Simulation summary

At the HSE06 on r2SCAN geometries level, a Ga atom (bonded to 4 O; 3.72 Å from the defect) at interstitial H (charge -1; as H on metal; nearest metals Zn at 1.6 Å, Zn at 1.8 Å, Zn at 3.0 Å, Zn at 3.6 Å and Ga at 3.7 Å) in a-In–Ga–Zn–O with cation ratio In:Ga:Zn = 3:1:2 (remark: such values missed their lab check; a learned potential made the glass; usually not the lowest form at this charge; includes a lasting rearrangement of the glass) shows a C_Q (e²qQ/h) of ⁷¹Ga of 25.4 MHz.
According to LAK on r2SCAN geometries, a Zn atom (bonded to 4 O; 3.63 Å from the defect) at an O vacancy holding two H (charge 0; as two H on metals; the missing O was bonded to 1 Ga and 3 Zn; nearest metals Ga at 1.7 Å, Zn at 2.2 Å, Zn at 2.4 Å, Zn at 2.5 Å and Zn at 3.3 Å) in amorphous GaZnO_x (Ga/Zn = 1/2) (remark: such values missed their lab check; a learned potential made the glass; includes a lasting rearrangement of the glass) has a QCC C_Q for Zn-67 of -11.4 MHz.
According to r2SCAN with half a core hole, an O atom (neighbours Ga at 1.90 Å (which has 4 O), Zn at 1.91 Å (4 O), In at 2.13 Å (6 O), Ga at 2.25 Å (5 O)) in a-In–Ga–Zn–O with cation ratio In:Ga:Zn = 5:1:3 (defect-free, quenched sample 6, 1 eV broadening, energy scale calibrated to ZnO's measured peak) (remark: such values missed their lab check; a learned potential made the glass) has an O K-edge absorption onset at a cross section of 0.25 Mb of 532.51 eV, an O K-edge XAS centroid (528–548 eV) of 538.98 eV, an energy of the 1st of 3 peaks in the oxygen K-edge X-ray absorption spectrum of 534.7 eV, a position of the 2nd of 3 oxygen K-edge absorption peaks of 537.7 eV and a position of the 3rd of 3 oxygen K-edge X-ray absorption peaks of 545.9 eV.
According to PBEsol on rescaled r2SCAN geometries, an unsupported Ø 0.97 nm nanowire with [2-1-10] axial orientation, made of vanadium disilicide [P6_222] (27 atoms per repeat, as V9Si18) (remark: not checked against measurements; partly reconstructed from the ideal cut) has an energy ΔE above the bulk crystalline phase (T = 0 K) of 0.790 eV atom⁻¹ and an excess energy normalized by the nominal surface area at 0 K of 2.47 J m⁻².
At the r2SCAN+rVV10 level, a 6-atom bismuth cluster supported on monolayer PtSe2 in the 1T phase (lowest flat-lying form) shows a shortest Bi-Bi bond length in the cluster of 2.88 Å, a nearest-neighbour distance to surface Se of 2.86 Å, a net Bader charge of the cluster of 0.84 e, a total Hirshfeld spin moment of the cluster of 0.0 μ_B and an adhesion energy from a single-point free-cluster reference at the supported geometry (positive if bound) of 1.95 eV.
According to r2SCAN-D4/SMD//B3LYP-D4, the wet-etch reaction in which aqueous HF2⁻ breaks the Ge-Ge bond of germanium modeled as a Ge(GeH3)(OH)2-GeH3 cluster (4 further explicit waters, etchant at 1 mol/L, associative path) (remark: this method missed its lab check) has a free energy of the pre-reaction complex with respect to the isolated reactants at 25 °C of 9.0 kJ mol⁻¹, a relative Gibbs energy of TS1 (Ge-F formation, 25 °C, separated reactants taken as zero) of 58.8 kJ mol⁻¹, a Gibbs free energy of the first intermediate (adduct) relative to the separated reactants at 25 °C of 33.5 kJ mol⁻¹, a Gibbs free energy of TS2 (Ge–Ge cleavage and H transfer) relative to the separated reactants at 25 °C of 102.6 kJ mol⁻¹, a ΔG(IM2) relative to isolated reactants (bond cleaved, new group on central atom, T = 25 °C) of 98.3 kJ mol⁻¹ and a ΔG‡ for H transfer via TS3 measured from the separated reactants at 25 °C of 100.1 kJ mol⁻¹.
At the r2SCAN+rVV10//rev-vdW-DF2 level, the dissociation of adsorbed WOCl4 into adsorbed WCl4 and O on W-covered, Si-terminated tetragonal WSi2(112) (18.5 W nm⁻²) (1.24 nm² cell) (remark: the same calculation in rev-vdW-DF2 missed its lab check on clean surfaces' barriers; the barrier may be far too high, as the path may not begin at the reactant's lowest pose; the saddle has no imaginary mode on a rigid slab; the layer is metastable; further bonds break past the saddle) shows an apparent activation energy relative to the gas-phase reactant of -7.39 eV.
According to PBEsol on r2SCAN geometries, yttrium diffusing by the vacancy mechanism in Ti2AlC [P6_3/mmc] (on Al's site, paired with a vacancy of Al) (remark: not checked against measurements) has a solute–vacancy binding energy (positive = attractive) of -0.02 eV.
According to PBEsol on r2SCAN geometries, one impact of a neutral 15 eV Ar atom on GaN(0001), with three Cl for every four top Ga atoms (incident along the normal, aimed at a point 0.1 Å from the highest Ga atom, on a line that passes 1.78 Å from Cl 1.8 Å above the top and 1.85 Å from Cl 1.8 Å above the top, slab at 0 K) (remark: not checked against measurements; one trajectory, not a mean; too near zero to tell its sign) has an E_final − E_initial (relaxed slab + outgoing species at rest vs. untouched slab + free projectile) of 0.08 eV.
According to HSE, polar orthorhombic (Pca21) ZrO2 with Ba on 6.25% of the cation sites and Nb on 12.5% of the cation sites (stress-free, one quasi-random Zr26Nb4Ba2O64 cell, single domain, axis 1 the long one and 3 along the polarization as counted from fluorite) (remark: not checked against measurements) has an e33 of -2.39 C/m2, an e31 of -4.04 C/m2, an e32 of -3.09 C/m2, an e15 of -0.52 C/m2 and an e24 of 0.36 C/m2.
At the ωB97X-D3(BJ) level, the gas-phase protolysis Si(CH3)3(N(CH3)2) + CH3SH → Si(CH3)2(N(CH3)2)(SCH3) + CH4 shows a reaction entropy ΔSr (298 K, 1 bar) of -26.5 J/(mol K) and a ZPE contribution to the enthalpy of reaction of 4.6 kJ mol⁻¹.
At the rev-vdW-DF2 level, the TiSi(210) slab with one Ag atom substituted at the Ti site 3.1 Å below its Si/Ti-terminated surface (axes b < c < a) shows a signed vertical distance of Ag above the clean slab's top atoms of -2.87 Å, an Ag displacement from the ideal lattice site of 0.28 Å, a minimum Ag–Si interatomic distance of 2.60 Å, a minimum Ag–Ti interatomic distance of 2.86 Å, a Bader charge on Ag of -0.30 e and a maximum relaxation distance of any host atom of 0.28 Å.
According to binary-encounter-Bethe (BEB) theory on G0W0 levels//ωB97X-D3(BJ), gaseous Ru(C4H6)(CO) (name: (butadiene)(carbonyl)ruthenium) (remark: not checked against measurements) has a total electron-impact ionization cross section at 50 eV of 20.2 Å², a total electron-impact ionization cross section at 70 eV of 21.2 Å², a total electron-impact ionization cross section at 100 eV of 20.7 Å², a total electron-impact ionization cross section at 200 eV of 16.5 Å², a total electron-impact ionization cross section at 500 eV of 9.80 Å² and a total electron-impact ionization cross section at 1000 eV of 5.96 Å².
At the rev-vdW-DF2//r2SCAN+rVV10 level, the reaction O-AlMe2* + Me2NNH2 → O-AlMe(NHNMe2)* + CH4 (co-reactant's ligand exchange; following O-H* + AlMe3 → O-AlMe2* + CH4; the grafted Al is bonded to one O and one OH of the surface) on α-cristobalite SiO2(101) surface with 4.9 single silanol groups/nm² (1.63 nm² cell) (remark: not checked against measurements; includes a rearrangement of the surface) shows a reactant Ead (negative for exothermic adsorption) of -1.14 eV.
According to RPBE//rev-vdW-DF2, the surface reaction Co(CO)3(NO)(a) → Co(CO)2(NO)(a) + CO(a) on Si-terminated CoSi2(111) with H preadsorbed at 8.1 atoms nm⁻² (1.12 nm² cell) (remark: counts from the reactant's rearranged layer; the top may be too high, as its layer is in a higher form than the reactant's; any barrier to entering the layer is left out) has an apparent activation energy relative to the gas-phase reactant of 1.41 eV.
At the DD-r2SCAN level, In on C's site in C [Fd-3m] (net spin 2 μB at charge +1 and 1 μB at charge 0) shows a total mass-weighted distortion ΔQ (+1/0) of 0.55 amu^½ Å and a largest atom displacement on changing charge state, +1/0 of 0.04 Å.